HSE06 gives Mg on B's site next to Si on B's site in BN (F-43m) (charge +1, spin 1/2, about Cs symmetry, nucleus: B with 4 N at 1.55 to 1.57 Å, 2.7 Å from the atom with the most spin) an e²qQ/h for ¹¹B of -0.21 MHz, a quadrupole asymmetry parameter of 0.46, an integrated spin magnetization in the atom's Voronoi volume of -0.004 electrons, a s-projected spin magnetization within the atom's PAW sphere of -0.001 electrons and a net p-electron spin within the atom's projector augmented-wave sphere of -0.003 electrons.